LDA predicts that TaOsPt$_{4}$Si in P4/mmm has a TD-DFT optical penetration depth δ$_{p}$ at λ = 30.4 nm of 9.4 nm, a TD-DFT optical penetration depth δ$_{p}$ at λ = 58.4 nm of 5.3 nm, a reflectance at a wavelength of 30.4 nm from time-dependent density functional theory of 2.47 % and a reflectance at a wavelength of 58.4 nm from time-dependent density functional theory of 24.3 %.